Computed values

crystal & symmetry & functional & mass density [g/cm³] & decomposition energy ΔE_d (compound minus competing phases) [meV per atom] & cohesive energy E_c [eV per atom] & DOS at E_F [per eV per atom] \\
\hline
ordered CeSe0.5S0.5 & P4/mmm, tetragonal & r2SCAN+rVV10 & 6.34 & 24 & 5.83 & 0.86 \\